- NdAl₂Ge₂ [P3̄m1], (112̄0) surface plane, 6.3 Å thick: PBEsol average distance from each atom to its closest neighbor 2.622 angstrom, extent of the slab's atomic coordinates along the surface normal 4.579 angstrom, closest atom–atom distance 2.510 angstrom
- HfZr₄Se₁₀ [C2/m], two-dimensional structure, 1-layer: HSE06+D3 average distance from each atom to its closest neighbor 2.678 angstrom, thickness t measured between outermost atomic centres 3.145 angstrom, cell length a 3.778 angstrom, lattice constant b 32.67 angstrom
- BiSO₃F [P2₁/m], (0 1 0) surface plane, 14.2 Å thick: PBEsol average distance from each atom to its closest neighbor 1.778 angstrom, extent of the slab's atomic coordinates along the surface normal 12.68 angstrom, closest atom–atom distance 1.511 angstrom
- PdAuIn₂ [P3̄m1], (101̄0) surface plane, 14.5 Å thick: r2SCAN average distance from each atom to its closest neighbor 2.723 angstrom, extent of the slab's atomic coordinates along the surface normal 12.94 angstrom, closest atom–atom distance 2.687 angstrom
- NbO₂ [P2₁/c], (0 0 1) surface plane, 10.1 Å thick: r2SCAN average distance from each atom to its closest neighbor 1.928 angstrom, extent of the slab's atomic coordinates along the surface normal 9.631 angstrom, closest atom–atom distance 1.828 angstrom
- Zr₃N₄ [R3̄m], (112̄0) surface plane, 6.8 Å thick: HSE06 average distance from each atom to its closest neighbor 2.025 angstrom, extent of the slab's atomic coordinates along the surface normal 5.551 angstrom, closest atom–atom distance 1.958 angstrom
- MoRh₂Cu [I4/mmm], (1 0 0) surface plane, 5.8 Å thick: r2SCAN average distance from each atom to its closest neighbor 2.590 angstrom, extent of the slab's atomic coordinates along the surface normal 3.848 angstrom, closest atom–atom distance 2.565 angstrom
- Ni₃Ag₃Sn₂ [R3̄m], (112̄0) surface plane, 4.3 Å thick: r2SCAN average distance from each atom to its closest neighbor 2.519 angstrom, extent of the slab's atomic coordinates along the surface normal 2.662 angstrom, closest atom–atom distance 2.277 angstrom
- Y₂Zn₂Al, (100)-oriented film, ca. 10 Å thick, in the ordered crystal's own setting, outermost Y sites occupied by La: PBEsol average distance from each atom to its closest neighbor 2.739 angstrom, thickness t measured between outermost atomic centres 9.393 angstrom, distance from a substituted site to the nearest host atom in the film 3.062 angstrom
- InSnBr3 [R-3], (10-10) surface, 4.5 Å film: PBEsol average distance from each atom to its closest neighbor 2.784 angstrom, extent of the slab's atomic coordinates along the surface normal 3.016 angstrom, closest atom–atom distance 2.645 angstrom
- RhAsS [P2₁3], (0 0 1) surface plane, 5.8 Å thick: HSE06 average distance from each atom to its closest neighbor 2.273 angstrom, extent of the slab's atomic coordinates along the surface normal 4.144 angstrom, closest atom–atom distance 2.254 angstrom
- Ti₄InC₂P [P6̄m2], (112̄0) surface plane, 7.8 Å thick: r2SCAN average distance from each atom to its closest neighbor 2.217 angstrom, extent of the slab's atomic coordinates along the surface normal 7.058 angstrom, closest atom–atom distance 1.979 angstrom
- AlB₅N₆ [C2], (1 0 0) surface plane, 7.9 Å thick: HSE06 average distance from each atom to its closest neighbor 1.539 angstrom, extent of the slab's atomic coordinates along the surface normal 6.870 angstrom, closest atom–atom distance 1.489 angstrom
- Cd₄ZnS₄Te [I4̄m2], (1 0 0) surface plane, 8.3 Å thick: HSE06 average distance from each atom to its closest neighbor 2.472 angstrom, extent of the slab's atomic coordinates along the surface normal 7.321 angstrom, closest atom–atom distance 2.307 angstrom
- La₃Ni₇Cu₂ [C2/m], (1 0 0) surface plane, 12.3 Å thick: r2SCAN average distance from each atom to its closest neighbor 2.547 angstrom, extent of the slab's atomic coordinates along the surface normal 11.27 angstrom, closest atom–atom distance 2.414 angstrom
- MgYTl [P6̄2m], (101̄0) surface plane, 12.9 Å thick: r2SCAN average distance from each atom to its closest neighbor 3.006 angstrom, extent of the slab's atomic coordinates along the surface normal 11.77 angstrom, closest atom–atom distance 2.911 angstrom
- NaCl-type BaPo, (1 1 0) surface plane, 12.5 Å thick: HSE06 average distance from each atom to its closest neighbor 3.512 angstrom, extent of the slab's atomic coordinates along the surface normal 10.18 angstrom, closest atom–atom distance 3.450 angstrom
- PdAu₃ [P6₃/mmc], (101̄0) surface plane, 9.8 Å thick: r2SCAN average distance from each atom to its closest neighbor 2.781 angstrom, extent of the slab's atomic coordinates along the surface normal 7.613 angstrom, closest atom–atom distance 2.775 angstrom
- Sc₃IrGa₅ [P6̄2m], (101̄0) surface plane, 17.1 Å thick: r2SCAN average distance from each atom to its closest neighbor 2.619 angstrom, extent of the slab's atomic coordinates along the surface normal 15.96 angstrom, closest atom–atom distance 2.546 angstrom
- LaIrIn₂ [Cmcm], (0 0 1) surface plane, 16.3 Å thick: r2SCAN average distance from each atom to its closest neighbor 2.817 angstrom, extent of the slab's atomic coordinates along the surface normal 15.28 angstrom, closest atom–atom distance 2.753 angstrom
- CrRu₃ [P6₃/mmc], (0001) surface plane, 4.2 Å thick: PBEsol average distance from each atom to its closest neighbor 2.403 angstrom, extent of the slab's atomic coordinates along the surface normal 1.957 angstrom, closest atom–atom distance 2.403 angstrom
- IrBiO₄, (001)-oriented film, ca. 7 Å thick, in the ordered crystal's own setting, outermost Bi sites occupied by Sb: PBEsol average distance from each atom to its closest neighbor 1.960 angstrom, thickness t measured between outermost atomic centres 6.318 angstrom, distance from a substituted site to the nearest host atom in the film 2.078 angstrom
- Fe5O8 [C2/m], (100) surface, 9.5 Å film: r2SCAN average distance from each atom to its closest neighbor 1.869 angstrom, extent of the slab's atomic coordinates along the surface normal 7.970 angstrom, closest atom–atom distance 1.790 angstrom
- Ti₃Nb₃GeSi₂ [P6̄2m], (101̄0) surface plane, 11.8 Å thick: r2SCAN average distance from each atom to its closest neighbor 2.592 angstrom, extent of the slab's atomic coordinates along the surface normal 10.34 angstrom, closest atom–atom distance 2.528 angstrom
- Nb₂WMo₆ [C2/m], (1 0 0) surface plane, 6.1 Å thick: r2SCAN average distance from each atom to its closest neighbor 2.616 angstrom, extent of the slab's atomic coordinates along the surface normal 5.043 angstrom, closest atom–atom distance 2.543 angstrom
- ZrIrAs [P6̄2m], (101̄0) surface plane, 11.4 Å thick: PBEsol average distance from each atom to its closest neighbor 2.567 angstrom, extent of the slab's atomic coordinates along the surface normal 10.04 angstrom, closest atom–atom distance 2.474 angstrom
- Sr₂CuGe₂O₇ [P4̄2₁m], (1 0 0) surface plane, 4.1 Å thick: r2SCAN average distance from each atom to its closest neighbor 1.892 angstrom, extent of the slab's atomic coordinates along the surface normal 2.525 angstrom, closest atom–atom distance 1.720 angstrom
- Fe₄IrAl₅ [P4/mmm], (1 1 0) surface plane, 6.1 Å thick: PBEsol average distance from each atom to its closest neighbor 2.462 angstrom, extent of the slab's atomic coordinates along the surface normal 4.399 angstrom, closest atom–atom distance 2.415 angstrom
- ZrMnPt2, (100) film, about 8 Å thick, with Co for the outermost Mn: PBEsol average distance from each atom to its closest neighbor 2.587 angstrom, thickness t measured between outermost atomic centres 5.893 angstrom, distance from a substituted site to the nearest host atom in the film 2.536 angstrom
- Rb₄HfTe₄ [I4̄2m], (1 1 0) surface plane, 15.7 Å thick: HSE06 average distance from each atom to its closest neighbor 3.146 angstrom, extent of the slab's atomic coordinates along the surface normal 15.09 angstrom, closest atom–atom distance 2.676 angstrom
- Ru₂Al₃ [I4/mmm], (1 1 0) surface plane, 6.5 Å thick: r2SCAN average distance from each atom to its closest neighbor 2.526 angstrom, extent of the slab's atomic coordinates along the surface normal 4.510 angstrom, closest atom–atom distance 2.487 angstrom
- Ni₃Cu₂Al [P3̄m1], (0001) surface plane, 18.5 Å thick: r2SCAN average distance from each atom to its closest neighbor 2.465 angstrom, extent of the slab's atomic coordinates along the surface normal 16.75 angstrom, closest atom–atom distance 2.446 angstrom